First-principles data

We ran r²SCAN on Ca3Zn3Al (space group Cmcm) and found that its bare intraband plasma frequency ħω_p is 3.48 eV, its lowest of the three principal unscreened plasma energies is 2.25 eV, its energy of the lowest-lying plasmon is 11.05 eV, its plasmonic quality factor −ε_1/ε_2 at 633 nm is 0.88, its percentage of solar radiation absorbed by an opaque slab is 32 % and its visible light transmittance of a 10 nm film is 34 %.

We ran r²SCAN on Ag6 Au1 In1 (space group P4/mmm) and found that its silver 4d density of states at the Fermi energy per eV per silver atom is 0.045, its gold 5d density of states at the Fermi energy per eV per gold atom is 0.061, its indium 5s density of states at the Fermi energy per eV per indium atom is 0.11 and its indium 5p density of states at the Fermi energy per eV per indium atom is 0.52.

We ran r²SCAN on Ca2MnCu3As4 (space group P-4m2) and found that its relative change in magnetic moment per unit volumetric strain, (dM/M)/(dV/V) is 0.41 and its hydrostatic bulk modulus is 80.6 GPa.

When C3 Mo2 Sc4 Zn3 (space group C2/c) is calculated with r²SCAN, the n(Sc 3d) per atom summed over filled states is 1.9, the centroid of the occupied Sc 3d PDOS (E_F = 0) is -2.04 eV, the n(Mo 4d) per atom summed over filled states is 5.2, the centroid of the occupied Mo 4d PDOS (E_F = 0) is -2.81 eV, the n(Zn 3d) per atom summed over filled states is 9.9 and the centroid of the occupied Zn 3d PDOS (E_F = 0) is -7.03 eV.

We ran r²SCAN on Al6 Cu1 Ga1 La2 (space group P4mm) and found that its NN Cu–Al separation is 2.43 Å, its NN Ga–Al separation is 2.51 Å and its NN La–Al separation is 3.23 Å.

When Ca3 Cd2 O5 (space group C2/m) is calculated with r²SCAN, the E(VB) − E(VB−1) is 0.00 eV.

When Au2 Ge1 Sr2 (space group C2/m) is calculated with r²SCAN, the real part of the dielectric function at 633 nm is -3.7 and the absorptive part ε_2 of the complex permittivity for 633 nm light is 12.

When Sc3NiRu2 (space group Cmmm) is calculated with r²SCAN, the N(E_F) is 0.44 per eV per atom.

We ran r²SCAN on As6 Cu1 Ni1 (space group C2/m) and found that its NN Ni–As separation is 2.39 Å and its NN Cu–As separation is 2.46 Å.

We ran r²SCAN on Co1 Ga4 La1 (space group Cmcm) and found that its N(E_F) is 0.37 per eV per atom.

When Fr2 Nb1 O4 Tl1 (space group I-4) is calculated with r²SCAN, the n(Tl 6s) per atom summed over filled states is 1.8, the VBM-referenced center of mass of the occupied Tl 6s partial DOS is -3.34 eV, the n(Tl 6p) per atom summed over filled states is 0.6, the VBM-referenced center of mass of the occupied Tl 6p partial DOS is -2.80 eV, the n(Nb 4d) per atom summed over filled states is 2.8 and the VBM-referenced center of mass of the occupied Nb 4d partial DOS is -2.84 eV.

We ran r2SCAN+U+rVV10 on Cl2 I2 K2 Mn1 (space group C2/m) and found that its max. atomic-sphere spin moment m_s is 4.37 Bohr magnetons.